First-principles data

Compound	Case	Functional	Remark	Result
non-crystalline In-Ga oxide of metal composition In:Ga = 1:5	Ga atom (bonded to 4 O; 3.05 Å from the defect) at interstitial H (charge -1; as H on metal; nearest metals Ga at 1.6 Å, Ga at 1.9 Å, Ga at 2.6 Å, Ga at 2.9 Å and Ga at 3.0 Å)	r2SCAN	such values missed their lab check; a learned potential made the glass; usually not the lowest form at this charge	⁷¹Ga quadrupole coupling constant (C_Q) 17.2 MHz; asymmetry η_Q of the quadrupole coupling tensor 0.69
non-crystalline In-Ga oxide of metal composition In:Ga = 1:1	O atom (neighbours Ga at 1.86 Å (which has 4 O), Ga at 1.90 Å (5 O), In at 2.10 Å (6 O)), sample 7, generated by quenching, no defect introduced	r²SCAN ΔSCF	not checked against measurements; a learned potential made the glass	O 1s core-level binding energy shift relative to the O average in the defect-free film -0.20 eV
rearranged form of amorphous Al2O3 with OH, then modified (added HCl: 0.9 per nm²)	recoil ejection of AlCl from the surface, kick along the outward normal to the group fragment of 1 Al and 1 Cl as a whole, which has 4 Al-O bonds to the surface and whose Al lies 2.50 Å below the highest atom, 1.11 nm² cell at 0 K, one trajectory after a recoil of 20.39 eV	r²SCAN molecular dynamics	a learned potential made the glass	kinetic energy of the fragment of 1 Al and 1 Cl along the normal (at 6.83 fs) 18.97 eV; kinetic energy of the fragment of 1 Al and 1 Cl along the normal (at 13.87 fs) 15.63 eV; kinetic energy of the fragment of 1 Al and 1 Cl along the normal (at 21.32 fs) 11.95 eV; kinetic energy of the fragment of 1 Al and 1 Cl along the normal (at 30.93 fs) 8.22 eV; kinetic energy of the fragment of 1 Al and 1 Cl along the normal (at 41.42 fs) 6.24 eV; kinetic energy of the fragment of 1 Al and 1 Cl along the normal (at 53.42 fs) 5.02 eV
clean Cu(110)	reaction SiH2Cl2 → SiH2Cl* + Cl* (dissociative adsorption), 1.08 nm² supercell	r²SCAN+rVV10	not checked against measurements; other bonds change too	energy of the product relative to the separated reactants -2.44 eV
clean Ru(0001)	band of the symmetric Ru-C stretch of CH2 bonded to C and two Ru (one mode per cell) at the reacting site after the step Et* → CH2=CH2* + H* (earlier: Et is adsorbed alone), 1.0 nm² surface cell	rev-vdW-DF2	not checked against measurements; the product may have lower forms	surface-normal component of the infrared intensity per cell 0.2 km/mol
near-interface oxygen vacancy in a-Hf0.5Zr0.5O2/a-SiO2	0.3 Å into the amorphous Hf0.5Zr0.5O2 from interface 1, total charge 0, reaction: the O vacancy + H2 → 2 H on its cations	RPBE	one path at one site in one model; the H2 is bound to the site; the reactants have a lower arrangement; not checked against measurements	E_a,fwd 0.15 eV; energy change of the reaction (products minus reactants) -0.95 eV
non-crystalline Ga-Zn oxide of metal composition Ga:Zn = 5:1	O atom (bonded to 3 Ga; 3.35 Å from the defect) at an O vacancy holding two H (charge +2; as one H on metal and a hydroxyl; the missing O was bonded to 2 Ga and 1 Zn; nearest metals Ga at 1.8 Å, Ga at 2.1 Å, Zn at 2.5 Å, Ga at 2.9 Å and Ga at 3.1 Å)	r2SCAN	not checked against measurements; a learned potential made the glass; without the cell's charged background, about 0.2 eV higher per unit of positive charge; with the core hole its sign may differ	initial-state O 1s core-level binding energy shift relative to the O average in the defect-free film 0.15 eV; O 1s BE shift (initial state only, same atom, defective minus pristine) 0.03 eV
formation of [Cu(C5H7O2)2(H2O)2] and 2 H2O from [Cu(C5H7O2)(H2O)4]⁺ and C5H7O2⁻ in aqueous solution	ligand, in any protonation state: acetylacetonate	PBE0-D3(BJ)/SMD//B3LYP-D4 with no outer waters	the same calculation in ωB97M-V/SMD missed its lab check; the method's mean absolute error on like measurements is 10.0 log units	log10 K_assoc at T = 25 °C 14.0